Computed values

BGaAlP3 [No. 156] by DFT-r2SCAN => mean atomic volume 17.5 Å3/atom